Computed values

A (001) slab of Rb3Mn2Br7 (I4/mmm, no. 139) (d_slab = 13.6 Å) was studied in r²SCAN (remark: not the ground state), where its largest spin moment on one atom equals 4.607 μB. Within GGA-PBEsol, H2MnAsO5 (C2/c, no. 15) (remark: not the ground state) is found to have a largest spin moment on one atom of 3.305 μB. Within r2SCAN+D3(BJ), Ba2CuTeO6 (I4/mmm, no. 139) is found to have a largest spin moment on one atom of 0.700 μB. KRbU2O6 (Fm-3m, no. 225) was studied in LDA+U+SOC, where its largest spin moment on one atom equals 0.646 μB and its largest orbital moment on one atom, in size equals 1.157 μB.